| Crystal | Symmetry | System | Method | Core-level-to-VBM binding energy difference [eV] | XPS binding energy shift [eV] | Initial-state component of the XPS chemical shift [eV] | Screening contribution to the core-level shift [eV] |
|---|---|---|---|---|---|---|---|
| HfZrO4 | P21 | Hf 4f core level, reference: hafnium, in space group 194 | r²SCAN | 14.32 | 0.12 | -1.77 | 1.89 |